Simulation summary

* rubidium manganese phosphide (RbMnP) (space group P4/nmm, no. 129): LDA magnetic moment 0.00 μB per atom